DFT results

Task: estimate the r2SCAN+rVV10 result for SbPO2F6 (space group P-1).
Answer: effective hole mass 13° away from the [10−1] direction 18 m0 and effective hole mass 6° away from the [1−11] direction 47 m0

Q: What does r2SCAN+rVV10 give for Ca4Sb3 (space group I-43d)?
A: The V/N is 29.9 A^3/atom.